Calculated properties

Formula; Case; Method; Remark; Result
a 6-atom Ru cluster on bare monoclinic WO3(001); lowest form found, unreacted with the surface; GGA-PBEsol; "the same calculation in r2SCAN+rVV10 missed its lab check; an atom lies within the surface"; E_detach (one atom to an isolated adatom) 2.01 eV
Co(CH₂CHCH₂)(CO)₃* dissociation to Co(CH₂CHCH)(CO)₃* and H* on the Co/Si-terminated CoSi(100) surface at a preadsorbed CO coverage of 3.8 nm⁻²; 1.56 nm² cell; rev-vdW-DF2; "this method missed its lab check on clean surfaces' barriers; the clean surface was searched harder than the layer; the clean surface's value is doubtful; the clean surface's cell may differ in width; it binds differently on the clean surface"; transition-state destabilization relative to the clean surface, both energies referenced to the gas (positive = less stable) 0.37 eV
a single V adatom on monolayer WSe2; -; r²SCAN+rVV10; this method missed its lab check on metal adatoms; adatom binding energy relative to the free atom (negative = bound) -1.535 eV
non-crystalline In–Ga–Zn oxide with [In]:[Ga]:[Zn] = 10:1:1; "O atom (bonded to 3 In; to 4 In without the defect; 2.92 Å from the defect) at interstitial H (charge +1; as a hydroxyl; nearest metals In at 2.8 Å, In at 2.9 Å, In at 2.9 Å, In at 3.0 Å and In at 3.0 Å)"; r²SCAN; "such values missed their lab check; a learned potential made the glass; includes a lasting rearrangement of the glass"; "C_Q(¹⁷O) 5.29 MHz; η_Q 0.44"